Calculated properties

Crystal  Theory  Remark  Harmonic free energy of adsorption at 10 Pa (200 °C) [eV]  Harmonic free energy of adsorption at 10 Pa (300 °C) [eV]  Harmonic free energy of adsorption at 10 Pa (400 °C) [eV]
CoCl₂ on the Al/Co-terminated (110) surface of CoAl  RPBE//rev-vdW-DF2  the same calculation in rev-vdW-DF2 missed its lab check on binding energies  -0.43  -0.16  0.10